First-principles data

Calculations on Na3LaO3 (Pm-3m) with r2SCAN yield a band gap temperature coefficient near 300 K at fixed lattice (r2SCAN phonons) of -0.283 meV/K.